First-principles data

formula; symmetry; case; theory; remark; energy of formation [eV/atom]; measured
Eu2ZnSe3; I4/mmm; -; rev-vdW-DF2; -; -1.47; -
Au4Si3; R-3m; -; PBE+D3; doubtful: it relaxed to a cell whose proportions differ from the given one's by over 8%; 0.10; -
WMoS4; P-3m1, No. 164; -; r²SCAN; doubtful: it includes the strain energy of another functional's geometry; -0.96; -
Co4InGe; P-6m2, No. 187; -; PBE; -; 0.18; -
KAlHf2O6; P4/mmm, No. 123; -; MACE-MPA-0 (machine-learned potential); -; -2.58; -
CdCl2; P-4m2, No. 115; -; r2SCAN+rVV10; -; -1.28; CdCl2 (C19, R-3m): formation enthalpy = -391.5 kJ/mol, or -1.353 eV/atom (298.15 K)
Y2Sc2InN5; C2/m, No. 12; -; PET-OMat-S (machine-learned potential); -; -1.41; -
Ti2SiGe; Immm, No. 71; -; r²SCAN; -; -0.49; -
sinoite (Si2N2O); -; -; LDA; doubtful: it includes the strain energy of another functional's geometry; -2.02; formation enthalpy = -887.5 kJ/mol (sinoite, 298.15 K)
SbGa2P2As; Imm2, No. 44; -; revPBE; -; -0.04; -
Co2GaAl; P4/mmm, No. 123; -; MACE-MPA-0 (machine-learned potential); -; -0.45; -
W2C; Pnnm; -; revTPSS; -; -0.09; W2C (P-3m1): formation enthalpy = -26.4 kJ/mol (298 K)
CuSn2; I4/mmm, No. 139; -; LDA; doubtful: it includes the strain energy of another functional's geometry; 0.09; -
HfZr3O8; Pmm2, No. 25; -; PBE; -; -3.45; -
CdCr3Mn4O12; R-3; -; PBE+U; -; -1.91; -
Hf3Ti2NbN6; Amm2, No. 38; -; optB88-vdW; -; -1.81; -
SnGe2Sb2Te6; R3m, No. 160; -; rev-vdW-DF2; -; -0.13; -
Pb2HfZrO6; Pmm2, No. 25; -; MACE-MPA-0 (machine-learned potential); -; -2.65; -
InGa3Al2Sb6; P3m1, No. 156; -; TPSS; -; -0.10; -
YPt2InBi; P4/nmm; -; PBEsol; -; -0.51; -
TaNbN2; Imm2, No. 44; -; PET-OMAD-S (machine-learned potential); -; -1.36; -
Pb3Zr2O7; I4/mmm, No. 139; -; r²SCAN; -; -2.38; -
Li4Au2InSn; R3m, No. 160; -; PBEsol; -; -0.52; -
Co3Ni3P2As4; Cm, No. 8; -; MACE-MPA-0 (machine-learned potential); -; -0.35; -
In3Ga2AlAs6; P3m1, No. 156; -; PBEsol; -; -0.23; -
NiSBr; Pmmn; -; r2SCAN+rVV10; doubtful: it includes the strain energy of another functional's geometry; -0.56; -
NaBa2Ta3O10; P4/mmm, No. 123; -; PBE; -; -2.83; -
CdZnSeTe; P3m1, No. 156; -; LDA; -; -0.31; -
SrMg2F6; P-3m1; -; SevenNet-l3i5 (machine-learned potential); -; -3.54; -
TaSbO5; Cmcm, No. 63; -; PBE; doubtful: it includes the strain energy of another functional's geometry; -1.73; -
In2Al2P3Sb; Amm2, No. 38; Imm2 order; PBEsol; -; -0.25; -
GeF2; Fm-3m, No. 225; -; PET-MAD-S 1.6 (machine-learned potential); doubtful: it includes the strain energy of another functional's geometry; -1.93; GeF2 (P212121): formation enthalpy = -157.35 kcal/mol (298 K)